Computed values

crystal & case & method & remark & EB(B 1s) (adsorbate-free surface E_vac = 0, calibrated to one experimental line) [eV] \\
\hline
Si(111) surface with each outermost Si atom capped by one F atom & B atom (in BCl2; bonded to 2 Cl, and to F of the surface) of reacted BCl3 (split into BCl2F (with F from the slab, with no bond to the surface) and Cl (on Si)), coverage 0.87 per nm² & HSE06 ΔSCF on r2SCAN+rVV10 geometries & its lab check passed, but had no case like this; an idealized termination; other products may be lower & 199.89 \\